Simulation summary

Calculations on YScAl<sub>2</sub> (P4/mmm) with HSE06 yield a N(E) within ~0.4 eV of E<sub>F</sub> of 0.317 states/eV per atom and an alloy formation enthalpy from the Pm-3m parent compounds YAl and ScAl of 36.29 meV/atom.
Calculations on a neutral I-on-Te antisite in CoTeI (Pmmn) (24-atom cell) with r2SCAN yield a N(E) within ~0.4 eV of E<sub>F</sub> of 0.372 states/eV per atom, an electron spin polarization in an energy window around E<sub>F</sub> of 12.23 %, a total spin magnetic moment of the cell of 1.884 μ_B and a maximum local spin moment of 0.588 μ_B.
Calculations on body-centered cubic vanadium metal with BLYP yield a N(E) within ~0.4 eV of E<sub>F</sub> of 1.779 states/eV per atom.
Calculations on a platinum-for-rhodium substitution in LaMnRhGe<sub>2</sub> (I-4m2) (1 in 6) with r2SCAN yield a N(E) within ~0.4 eV of E<sub>F</sub> of 0.488 states/eV per atom, an electron spin polarization in an energy window around E<sub>F</sub> of -1.74 %, a total spin magnetic moment of the cell of 0.404 μ_B and a maximum local spin moment of 3.864 μ_B.
Calculations on a neutral Ca-on-Al antisite (next to 6 Al and 4 Ni) in CaNi5Al7 (Imm2) (26-atom cell) with HSE06 yield a N(E) within ~0.4 eV of E<sub>F</sub> of 0.352 states/eV per atom.
Calculations on a lead-for-germanium substitution (site 2 of 2) in SrCaRh<sub>2</sub>Ge<sub>2</sub> (P4mm) (12.5% Pb) with r2SCAN+rVV10 yield a N(E) within ~0.4 eV of E<sub>F</sub> of 0.572 states/eV per atom.
With rev-vdW-DF2, we obtain for a calcium-for-zirconium substitution in rock-salt zirconium(III) nitride (Fm-3m) (1 in 27) a N(E) within ~0.4 eV of E<sub>F</sub> of 0.297 states/eV per atom.
Calculations on LaRhNiSnAs (P4/nmm) with SOGGA yield a N(E) within ~0.4 eV of E<sub>F</sub> of 0.679 states/eV per atom.